| Crystal | Space group | Case | Theory | E_surf [J/m²] |
|---|---|---|---|---|
| Sc4CuAu3 | Im-3m, #229 | (321) surface | r2SCAN | 1.4 |